Formula & Symmetry & Case & Theory & Remark & Result \\
\hline
chalcopyrite AgAlS₂ & - & Y(Ag), 1 in 10 & r²SCAN & doubtful: the moment doesn't fit the electron count, so bands are partly filled on this k-mesh & total magnetic moment per cell 1.431 μ_B; largest atomic spin magnetic moment 0.442 μ_B \\
ZnMn₂SnO₆ & No. 146 & Se(O) (3-fold site), 1 in 24 & GGA-PBEsol & - & total magnetic moment per cell 32 μ_B; largest atomic spin magnetic moment 3.671 μ_B \\
AuOCl & No. 148 & H(O), 1 in 12 & N12 & - & total magnetic moment per cell 1 μ_B; largest atomic spin magnetic moment 0.219 μ_B \\
NbS₃-I & - & Mn(Nb) (site 2 of 2), 1 in 8 & LDA & - & total magnetic moment per cell 4 μ_B; largest atomic spin magnetic moment 3.666 μ_B \\
ZrMo₂O₈ & No. 12 & Ta(Mo), 1 in 8 & HLE16 & - & total magnetic moment per cell 0.999 μ_B; largest atomic spin magnetic moment 0.845 μ_B \\
Ga₃BP₄ & No. 115 & Sn(Ga) (site 2 of 2), 1 in 12 & r²SCAN & doubtful: the moment doesn't fit the electron count, so bands are partly filled on this k-mesh & total magnetic moment per cell 0.554 μ_B; largest atomic spin magnetic moment 0.074 μ_B \\
CaAgRhH₆ & No. 216 & Mn(Rh), 1 in 4 & PBEsol+SOC & - & total magnetic moment per cell 2 μ_B; largest atomic spin magnetic moment 1.994 μ_B; maximum absolute site-resolved orbital moment m_orb 0.085 μ_B \\
RuCo₂Ni & No. 156 & neutral Ru(Co) (next to 9 Co and 3 Ni), 36-atom cell & r2SCAN+rVV10 & doubtful & total magnetic moment per cell 38.48 μ_B \\
LuAlNb2O8 & P1 & Hf substituting for Nb (6-fold site), 1 in 6 & r²SCAN & - & total magnetic moment per cell 1 μ_B; largest atomic spin magnetic moment 0.657 μ_B \\
1T-NbSe2 & P-3m1 & V substituting for Nb, 1 in 9 & BEEF-vdW & doubtful & total magnetic moment per cell 2.354 μ_B \\
Li₃CuCl₄ & No. 160 & O(Cl) (site 4 of 4), 1 in 16 & r²SCAN & - & total magnetic moment per cell 1 μ_B; largest atomic spin magnetic moment 0.346 μ_B \\
ordered Mg₀.₂₅Zn₀.₇₅O & No. 26 & N(O) (site 1 of 4), 12.5% N & r²SCAN & - & total magnetic moment per cell 1 μ_B; largest atomic spin magnetic moment 0.632 μ_B \\